formula	symmetry	case	theory	remark	result
RbLi2YCl6	R-3	at 2 GPa	DFT-PBEsol	-	calculated electronic band gap 5.10 eV
cubic Ba₂HfTaO₆	Fm3̄m	-	SevenNet-0 (machine-learned potential)	-	bulk modulus B 155 GPa
monoclinic GaB₃PAs₃	Cm	-	PET-OMat-S (machine-learned potential)	without LO-TO splitting	highest Γ-point phonon frequency 702 1/cm
tetragonal YInP₂O₈	I4̄m2	-	DFT-r2SCAN	-	hole eff. mass (directional harmonic avg.) 2.732 mₑ; polycrystalline shear modulus in the Voigt-Reuss-Hill approximation 66.68 GPa; VRH Young's modulus 174.7 GPa; maximum zone-centre phonon frequency ω_max of the modelled cell 1066 1/cm; excess enthalpy over a mechanical mixture of I41/amd YPO₄ and I41/amd InPO₄ 8.830 meV atom⁻¹; Poisson's ratio (Voigt–Reuss–Hill average) 0.310